Calculated properties

crystal & space group & case & functional & remark & wavenumber of the lowest-lying optical phonon at the Brillouin zone centre (negative if imaginary) [1/cm] \\
\hline
NiAu$_5$ & P2/m, No. 10 & - & MACE-MPA-0 (machine-learned potential) & - & 63.34 \\
Sn$_3$SeTe$_2$ & P$\bar{3}$m1, No. 164 & -1% axial strain in the [0001] direction & PET-OMAD-S (machine-learned potential) & - & 28.00 \\
Sr$_2$CoB$_2$O$_6$ & C2/m, No. 12 & - & PET-OMat-S (machine-learned potential) & - & 90.35 \\
Cd$_2$SnPbP$_3$As & P1, No. 1 & - & MACE-MPA-0 (machine-learned potential) & - & 42.23 \\
In2Ga4AlP7 & R3m & - & PET-OMAD-S (machine-learned potential) & - & 33.40 \\
TbMn$_4$Au & F$\bar{4}$3m, No. 216 & - & PET-OMat-S (machine-learned potential) & not the ground state & 91.64 \\
Ta$_3$VRh$_2$ & Fmm2, No. 42 & - & PET-OMat-S (machine-learned potential) & - & 65.78 \\
CoCu$_3$Ni$_3$ & Imm2, No. 44 & - & PET-OMat-S (machine-learned potential) & - & 78.53 \\
KYCoCl$_6$ & P312, No. 149 & - & PET-OMat-S (machine-learned potential) & - & 51.06 \\
Zr$_4$Si$_2$CN & P$\bar{3}$m1, No. 164 & - & DFT (PBEsol) & - & 86.90 \\
Zn$_2$HfSiO$_6$ & R3, No. 146 & - & HISS & - & 64.69 \\
HfNiSi$_3$ & Cmmm, No. 65 & - & DFT (PBEsol) & - & 62.01 \\
C$_4$H$_5$BrN$_2$O & P$\bar{1}$, No. 2 & at a pressure of 2 GPa & r²SCAN+D3(BJ) & - & 43.91 \\
YCu$_2$Si & Cmcm, No. 63 & - & PET-OMAD-S (machine-learned potential) & - & 79.85 \\
La$_2$Pt$_3$ZnSn$_4$ & P$\bar{4}$m2, No. 115 & - & SevenNet-l3i5 (machine-learned potential) & - & -45.62 \\
Nb$_6$ZnBi$_2$ & P$\bar{6}$2m, No. 189 & - & DFT (PBEsol) & - & 42.55 \\